(101) surface of α-cristobalite SiO2 with 4.9 Q³ silanols/nm², band of the O-H stretch of weakly hydrogen-bonded OH bonded to Si (the higher in wavenumber of 2 such; 2 modes per cell) at the reacting site before the step O-SiMe3* + MoO2Cl2 → O-MoO2Cl* + SiMe3Cl (earlier: SiMe3(NMe2) binds at O-H and loses NMe2 as HNMe2), 1.6 nm² cell
functional: r²SCAN+rVV10
remark: such values missed their lab check in r2SCAN+rVV10
lowest harmonic normal-mode frequency within the band: 3742 cm-1
highest harmonic frequency in the band: 3760 cm-1